the gas-phase reaction Al(C2H5)2F → Al(C2H5)F + C2H5 | a collision-limit estimate on ωB97M(2)//PBE0-D3(BJ) with Lindemann falloff (remark: not checked against measurements) | log₁₀ k<sub>ub</sub> (s⁻¹), upper bound at T = 300 °C and p(N<sub>2</sub>) = 100 Pa: -10.0
gas-phase reaction WO2F2 → WO2F + F | a collision-limit estimate on r2SCAN-D4//PBE0-D3(BJ) with Lindemann falloff (remark: not checked against measurements) | log₁₀ k<sub>ub</sub> (s⁻¹), upper bound at T = 300 °C and p(N<sub>2</sub>) = 100 Pa: -36.8
gas-phase reaction AlBrI2 → AlBrI + I | a collision-limit estimate on ωB97M(2)//PBE0-D3(BJ) with Lindemann falloff (remark: not checked against measurements) | log₁₀ k<sub>ub</sub> (s⁻¹), upper bound at T = 300 °C and p(N<sub>2</sub>) = 100 Pa: -16.4
gas-phase reaction SiCl3OC(CH3)(CHC(CH3)(O)) → SiCl3OC(CH3)(CHCO) + CH3 | a collision-limit estimate on ωB97M(2)//PBE0-D3(BJ) with Lindemann falloff (remark: not checked against measurements) | log₁₀ k<sub>ub</sub> (s⁻¹), upper bound at T = 300 °C and p(N<sub>2</sub>) = 100 Pa: -14.7
gas-phase reaction Al(CH3O)I2 → Al(CH3O)I + I | a collision-limit estimate on PBE0-D3(BJ) with Lindemann falloff (remark: not checked against measurements) | log₁₀ k<sub>ub</sub> (s⁻¹), upper bound at T = 300 °C and p(N<sub>2</sub>) = 100 Pa: -12.8
the gas-phase reaction AlH2(EtCp) → AlH2(cyclo[C(CH2)CHCHCHCH]) + CH3 | a collision-limit estimate on CCSD(T)//PBE0-D3(BJ) with Lindemann falloff (remark: not checked against measurements) | log₁₀ k<sub>ub</sub> (s⁻¹), upper bound at T = 300 °C and p(N<sub>2</sub>) = 100 Pa: -10.4
gas-phase reaction Rh(C2H4)2(acac) → Rh(C2H4)2 + acac, acac: acetylacetonate | a collision-limit estimate on ωB97M-V//PBE0-D3(BJ) with Lindemann falloff (remark: not checked against measurements; unsure, as CCSD(T) disagrees) | log₁₀ k<sub>ub</sub> (s⁻¹), upper bound at T = 300 °C and p(N<sub>2</sub>) = 100 Pa: -10.5
gas-phase reaction CHCCHCCHCHO → CHCCCCHCHO + H | a collision-limit estimate on CCSD(T)//PBE0-D3(BJ) with Lindemann falloff (remark: not checked against measurements) | log₁₀ k<sub>ub</sub> (s⁻¹), upper bound at T = 300 °C and p(N<sub>2</sub>) = 100 Pa: -14.5